At the r2SCAN level, interstitial K in amorphous Si3N4 (mean over sites, Fermi level at the valence band's top, against bcc K) (remark: the same calculation in HSE06 failed its lab check in oxides; a learned potential made the glass) shows a defect formation energy (q = +1) of -1.45 eV and a defect formation energy (q = 0) of 0.53 eV.

At the r2SCAN level, Al-site Bi in Hf12.5Al25O62.5 glass (mean over sites, Fermi level at the valence band's top, against rhombohedral Bi and fcc Al) (remark: the same calculation in HSE06 failed its lab check; a learned potential made the glass) shows a defect formation energy (q = +2) of 4.87 eV, a defect formation energy (q = +1) of 5.74 eV, a defect formation energy (q = 0) of 6.59 eV and a defect formation energy (q = -1) of 10.28 eV.

At the r2SCAN level, interstitial Fe in amorphous HfSiO4 (mean over sites, Fermi level at the valence band's top, against bcc Fe) (remark: the same calculation in HSE06 failed its lab check; a learned potential made the glass) shows a defect formation energy (q = +3) of -3.99 eV, a defect formation energy (q = +2) of -3.65 eV, a defect formation energy (q = +1) of -0.77 eV and a defect formation energy (q = 0) of 3.35 eV.